Computed values

Calculations on the indium aluminum nitride In3AlN4 (Cmmm) with PW91 yield an average electron effective mass of 0.10 m_e.
With PET-OMat-S (machine-learned potential), we obtain for ScGaAl2N4 (Pm) a bulk modulus B of 168 GPa.
Calculations on the niobium palladium phosphide Nb4Pd3P8 (P-4m2) with PBE yield a density of 6.734 g/cm^3, an average nearest-neighbor distance of 2.516 Å, a unit-cell edge length a of 3.596 Å, a unit-cell parameter c of 17.90 Å and an average distance from the Pd site to the atoms in its nearest-neighbour shell of 2.498 Å.
With MACE-MPA-0 (machine-learned potential), we obtain for the nickel cobalt sulfide NiCoS2 (P-3m1) a formation energy per atom of -0.3 eV/atom.